Mg-Rh-In compound Mg12RhIn3 [P4/mmm], In-site Tl (site 2 of 2), 1 of 6 replaced by LDA (remark: doubtful: it includes the strain energy of another functional's geometry) => substitution energy E_sub 0.05 eV
SnGe3Si10 [R3m], Si-site C (site 7 of 10), 1 of 30 replaced by PBEsol => substitution energy E_sub 1.61 eV
wurtzite-stannite Cu2HgSiS4, Hg-site In, 1 of 4 replaced by MACE-MPA-0 (machine-learned potential) => substitution energy E_sub -0.54 eV
lithium iridium bismuth oxide LiIrBi2O6 [R3], Bi-site Si (site 2 of 2), 1 of 6 replaced by r²SCAN+SOC (remark: doubtful: it includes the strain energy of another functional's geometry) => substitution energy E_sub -2.84 eV
Cu7Al [Fm-3m], Ga substituting for Al, 1 in 4 by BEEF-vdW => substitution energy E_sub 0.30 eV
lanthanum silver copper germanide La2AgCu4Ge3 [P-4m2], Ge-site Zn (4-fold site), 1 of 12 replaced by r2SCAN => substitution energy E_sub 0.50 eV
NbNi7 [P-6m2], Au substituting for Ni (site 3 of 3), 1 in 21 by PBEsol => substitution energy E_sub 0.48 eV
GaAlSb2 [C222], Si substituting for Sb, 1 in 16 by PBEsol => substitution energy E_sub 0.42 eV
TaSi2 [P3112], Sb substituting for Ta, 1 in 9 by LDA (remark: doubtful: it includes the strain energy of another functional's geometry) => substitution energy E_sub 5.66 eV
CaMg2Cu2 [I4/mmm], Co substituting for Cu, 1 in 10 by r2SCAN => substitution energy E_sub 1.20 eV
Ca-Mg-La compound CaMg2La [Fm-3m], Ca-site Sc, 1 of 8 replaced by BEEF-vdW (remark: doubtful: it includes the strain energy of another functional's geometry) => substitution energy E_sub 0.30 eV
YCu3Ga2 [P6/mmm], Al substituting for Ga, 1 in 12 by PET-OMAD-S (machine-learned potential) => substitution energy E_sub -0.01 eV
cesium vanadium chloride CsVCl6 [F-43m], vanadium-site Mo, 1 of 4 replaced by HSE06 (remark: doubtful: it includes the strain energy of another functional's geometry) => substitution energy E_sub 0.98 eV
4Hb-TaS2 [P63/mmc], Br substituting for S (site 1 of 2), 1 in 24 by r²SCAN+D3(BJ)-ATM => substitution energy E_sub 0.28 eV
NbW3Se5Te3 [P3m1], Se-site N (site 3 of 5), 1 of 15 replaced by r²SCAN+rVV10 => substitution energy E_sub 1.34 eV
La2GeI2, I-site Br in a sheet, 1 of 14 replaced by PET-MAD-S 1.6 (machine-learned potential) => substitution energy E_sub -0.55 eV
Sr-Zn-Ga-Al compound Sr2ZnGa3Al4 [P-4m2], Ga-site Hg (4-fold site), 1 of 12 replaced by r²SCAN+SOC => substitution energy E_sub 0.12 eV
Ga3Al3P4As2 [Cm], Ga-site Ge (site 3 of 3), 1 of 9 replaced by vdW-DF3-opt2 (remark: doubtful: it includes the strain energy of another functional's geometry) => substitution energy E_sub 1.40 eV
tungsten nickel boride W2NiB2 [Immm], B-site S, 1 of 14 replaced by r²SCAN+SOC (remark: doubtful: it includes the strain energy of another functional's geometry) => substitution energy E_sub 3.51 eV
GeBi4Te7 [P-3m1], Mo substituting for Ge, 1 in 4 by PET-OMat-S (machine-learned potential) (remark: doubtful: it includes the strain energy of another functional's geometry) => substitution energy E_sub 1.18 eV
Hf6NO [P-31c], N-site S, 1 of 4 replaced by HSE06 (remark: doubtful: it includes the strain energy of another functional's geometry) => substitution energy E_sub 1.48 eV
strontium iron oxide Sr4Fe4O11 [Cmmm], O-site S (site 1 of 3), 1 of 22 replaced by PBEsol (remark: not the ground state) => substitution energy E_sub 3.31 eV
Mo-Ru-Al compound Mo2RuAl5 [P4/mmm], Ru-site Fe, 1 of 4 replaced by r2SCAN (remark: doubtful: the cells may be in different spin or electronic states, so their differences needn't come from the stated change) => substitution energy E_sub -0.51 eV
alpha-Cr5Al8, Al-site Si (next to 9 Al and 3 Cr), 1 of 16 replaced by MACE-MPA-0 (machine-learned potential) => substitution energy E_sub -0.30 eV